DFT results

crystal, space group, system, method, remark, energy of formation [eV/atom]
BiSbSeTe2, C2/m, -, rSCAN, doubtful: it includes the strain energy of another functional's geometry, -0.25
InBiPCl, R3m, "sheet, 1-layer", DFT (LDA), doubtful: it includes the strain energy of another functional's geometry, -0.30